* CdScPS (space group R3m): GGA-PBEsol lowest optical phonon at the zone centre (negative if imaginary) 43.26 cm⁻¹, mean electronic relative permittivity 7.367, long-wavelength refractive index (mean over directions) 2.714, birefringence (extraordinary less ordinary index) 0.135